Compound  Symmetry  Theory  Formation energy from the elements [eV per atom]  measured
Sn2OF2  C2/m  r2SCAN+rVV10  -2.04  -
rhombohedral CuBa2AsF2  R3m  r²SCAN  -2.49  -
orthorhombic ScCdKTe3  Cmcm  GGA-PBEsol  -0.93  -
tetragonal Tl2Pd2Ba  I4/mmm  r²SCAN  -0.44  -
Cs2PbI6  Fm-3m  r2SCAN+rVV10  -0.99  -
cubic ZrMg2Li  Fm-3m  r²SCAN  0.20  -
LaAc2In  P4/mmm  r2SCAN+rVV10  -0.30  -
triclinic ThTe2I2  P-1  vdW-DF3-opt2  -0.98  -
tetragonal TaTe4 (tantalum tetratelluride)  P4/mcc  optB86b-vdW  -0.24  -
orthorhombic LiNO3·H2O  Imm2  vdW-DF3-opt2  -1.06  -
florenskyite (FeTiP)  -  GGA-PBE  -1.08  -
orthorhombic ScTlO2  Pmmn  optB86b-vdW  -2.56  -
tetragonal Ag2TcSc2  P4/mmm  r²SCAN  -0.20  -
monoclinic Ti2O3(OH)2·2H2O  P21/m  r2SCAN+rVV10  -1.96  -
monoclinic MoVNaO6  Cm  r²SCAN  -2.31  -
Rb2CdGe4  Imm2  r2SCAN+rVV10  -0.12  -
tetragonal SnYTe2Se2  P4/nmm  r2SCAN+rVV10  -0.99  -
rhombohedral CsLiMoO4 (cesium lithium molybdate)  R3  r2SCAN+U  -2.20  -
rhombohedral ThScN2  R-3m  r²SCAN  -1.80  -
rhombohedral ordered Mg1.5Hg1.5Ag6Ga  R32  GGA-PBEsol  -0.10  -
YCl3  C2/m  r2SCAN+rVV10  -2.68  formation enthalpy -982 kJ/mol, or -2.54 eV/atom (298 K)
orthorhombic PtHfGe  Pnma  r²SCAN  -0.96  -
triclinic Zn3(BO3)2 (zinc orthoborate)  P-1  r²SCAN  -2.06  -
Pt4SbTe3  Pm  r2SCAN+rVV10  -0.35  -
rhombohedral Bi7SrTe2  R-3m  r²SCAN  -0.31  -
tetragonal In2Sr3  I4/mmm  r²SCAN  -0.45  -
CdBi2Se  R-3m  r2SCAN+rVV10  -0.29  -
orthorhombic AlVO4 (aluminium vanadate)  Cmcm  r2SCAN+rVV10  -2.88  -
Zr5AgSn3  P63/mcm  r²SCAN  -0.55  -
Fe2Be  I4/mmm  r²SCAN  0.00  -
Mg2SnP2  P-3m1  r²SCAN  -0.43  -
monoclinic Rb3BN2  C2/c  r2SCAN+rVV10  -0.55  -